Calculated properties

Q: What does r2SCAN give for Ba2Ag3AlSn4 [P-4m2]?
A: The ΔHf is -0.43 eV/atom.

Q: What does r²SCAN+rVV10 give for ThHSI [R3m]?
A: The ΔHf is -1.55 eV/atom.

Q: What does r²SCAN+rVV10 give for rhombohedral Tl3In3USe8 [R-3m, rhombohedral]?
A: The ΔHf is -0.79 eV/atom.

Q: What does r2SCAN give for CaPdPtGe2 [I-4m2]?
A: The ΔHf is -0.77 eV/atom.

Task: estimate the r²SCAN+rVV10 result for tetragonal Cu6TaVTe8 [P-4m2, tetragonal].
Answer: ΔHf -0.29 eV/atom

Q: What does r2SCAN give for LaIr2B2N [I4/mmm]?
A: The ΔHf is -1.05 eV/atom.

Q: What does r²SCAN+rVV10 give for Cs3AgHg2Cl8 [P-3m1]?
A: The ΔHf is -1.48 eV/atom.

Q: What does r²SCAN+rVV10 give for monoclinic NaCdInBr4 [P21/m, monoclinic]?
A: The ΔHf is -1.10 eV/atom.

Task: estimate the r2SCAN result for tetragonal Mg2TiPt9 [P4/mmm, tetragonal].
Answer: ΔHf -0.75 eV/atom

Task: estimate the r2SCAN result for Eu2Zn2As3 [C2/m].
Answer: ΔHf -0.98 eV/atom

Q: What does r²SCAN+U give for monoclinic LaTi6O12 [Cm, monoclinic]?
A: The ΔHf is -3.29 eV/atom.

Task: estimate the r2SCAN result for trigonal Lu2CH2 [P-3m1, trigonal].
Answer: ΔHf -0.72 eV/atom